DFT results

With r²SCAN with its own U and V, we obtain for tetragonal SrMoO4 (r2SCAN-optimized structure) a theoretical E_gap of 5.0 eV.